DFT results

## the aqueous cleavage of the Si-O bond of Si(OSiH3)(OH)2-OSiH3 (a cluster model of SiO2) by OH⁻, 4 further explicit waters, etchant at 1 mol/L, associative path
ωB97M-V/C-PCM//B3LYP-D4 results
remark: this method missed its lab check; the change with temperature is unreliable
log10 k (Eyring, per bond, k in s⁻¹, 80 °C, 1 M etchant): 3.8

## the aqueous cleavage of the Ge-N bond of GeF3-NHGe(OH)3 (a cluster model of the oxidised surface of a nitride of Ge) by HF2⁻, 3 further explicit waters, etchant at 1 mol/L, associative path
ωB97M-V/C-PCM//B3LYP-D4 results
remark: this method missed its lab check; the change with temperature is unreliable
log10 k (Eyring, per bond, k in s⁻¹, 80 °C, 1 M etchant): 7.0

## SiH₂(GeH₃)–OH + H₃O⁺(aq) (Si–O acid hydrolysis, SiGe cluster model), plus 3 explicit H2O, etchant conc. 1 M, proceeding associatively
LC-ωPBE-D3(BJ)/SMD//B3LYP-D4 results
remark: this method missed its lab check; the change with temperature is unreliable; probably too high, as the hydronium must stay beside the bond
log10 k (Eyring, per bond, k in s⁻¹, 80 °C, 1 M etchant): 4.1
log10 k (Eyring, per bond, k in s⁻¹, 160 °C, 1 M etchant): 4.2

## F⁻ attack on a Si(OH)₃-N(CH₃)SiH₃ cluster representing SiCN with Si–N bond rupture in aqueous medium, plus 3 explicit H2O, etchant conc. 1 M, proceeding associatively
PBE0-D3(BJ)/SMD//B3LYP-D4 results
remark: this method missed its lab check; the change with temperature is unreliable; ωB97M-V's Si-N barriers are far below those from measured etch rates
log10 k (Eyring, per bond, k in s⁻¹, 80 °C, 1 M etchant): 1.8

## the aqueous cleavage of the Ge-O bond of Ge(OH)-OGeOH (a cluster model of GeO) by HF2⁻, 3 further explicit waters, etchant at 1 mol/L, associative path
LC-ωPBE-D3(BJ)/SMD//B3LYP-D4 results
remark: this method missed its lab check; the change with temperature is unreliable
log10 k (Eyring, per bond, k in s⁻¹, 80 °C, 1 M etchant): 4.7

## Zr-N cleavage by F⁻(aq) in ZrF₃-NH₂ (oxidized Zr nitride surface, cluster model), 3 additional explicit waters, etchant concentration 1 mol/L, via initial coordination of the entering group to the metal
r2SCAN-D4/SMD//B3LYP-D4 results
remark: this method missed its lab check; the change with temperature is unreliable; the metal has fewer neighbors than in many solids, so may react far more easily than its film; the metal may hold too few waters; ωB97M-V's barriers on metals are below measured ones
log10 k (Eyring, per bond, k in s⁻¹, 80 °C, 1 M etchant): 6.1

## NH₂O⁻ attack on a SiH(OH)₂-GeH₃ cluster representing SiGe with Si–Ge bond rupture in aqueous medium, plus 3 explicit H2O, etchant conc. 1 M, proceeding associatively
PBE0-D3(BJ)/SMD//B3LYP-D4 results
remark: this method missed its lab check; the change with temperature is unreliable; ωB97M-V's barriers for Ge and SiGe are far above those from measured etch rates
log10 k (Eyring, per bond, k in s⁻¹, 80 °C, 1 M etchant): 5.8

## oxidation of the Ge-H bond of GeH(SiH₃)₂-H (SiGe cluster model) by H₂O₂(aq) with HF(aq), concerted oxidation pathway, 3 extra explicit waters, 1 mol L⁻¹ pre-associated etchant
ωB97M-V/C-PCM//B3LYP-D4 results
remark: this method missed its lab check; the change with temperature is unreliable; B3LYP-D4 and ωB97M-V disagree, so the saddle may be misplaced; probably too high, as this functional overestimates saddles with a long O-O bond; ωB97M-V's barriers for Ge and SiGe are far above those from measured etch rates
log10 of the per-bond transition state theory rate in s⁻¹ at 80 °C with 1 M preformed etchant complex: -11.6